First-principles data

formula; system; functional; remark; ¹⁷O C_Q [MHz]; electric-field-gradient (EFG) asymmetry η
In-Zn-O in the amorphous phase (In:Zn at. ratio 2:1); "O atom (bonded to 3 In and 1 Zn; 2.76 Å from the defect) at interstitial H (charge -1; as H on metal; nearest metals Zn at 1.8 Å, In at 1.9 Å, Zn at 2.3 Å, Zn at 2.9 Å and In at 3.5 Å)"; r²SCAN; "such values missed their lab check; a learned potential made the glass; usually not the lowest form at this charge"; -2.33; 0.58